Calculated properties

We ran RPBE on bcc Mo Σ17 (1 -5 5)/(-7 -1 1) asymmetric grain boundary (61.9°) with interstitial O (60 sites prescreened with a machine-learned potential, this one at rank 57 from the most stable, 0.71 solute atoms per square nanometre) (remark: not checked against measurements) and found that its segregation energy from its most stable site in bulk Mo (negative if bound) is -0.45 eV.